- silicon-I, Au_Si–Fe_i center, charge +1, spin 1, about Cs symmetry, nucleus: Si with 4 Si at 2.35 to 2.41 Å and 1 Fe at 2.66 Å, 2.66 Å from the atom with the most spin: HSE (remark: may be spin-contaminated; the isotropic part lacks core polarization) eigenvalue of A(²⁹Si) closest to zero -5.05 MHz, intermediate-magnitude principal value of the ²⁹Si hyperfine tensor -5.31 MHz, ²⁹Si HF tensor principal value Aii (largest in magnitude) -10.9 MHz
- 4H-SiC (P63mc), Ga on Si's site next to Mg on Si's site, 4H polytype, charge 0, spin 3/2, on the hexagonal site of Si and the quasi-cubic site of Si, about Cs symmetry, nucleus: Si with 4 C at 1.82 to 1.89 Å, 1.82 Å from the atom with the most spin, mean of 2 alike: HSE (remark: the isotropic part lacks core polarization) eigenvalue of A(²⁹Si) closest to zero 9.95 MHz, intermediate-magnitude principal value of the ²⁹Si hyperfine tensor 10.9 MHz, ²⁹Si HF tensor principal value Aii (largest in magnitude) 11.2 MHz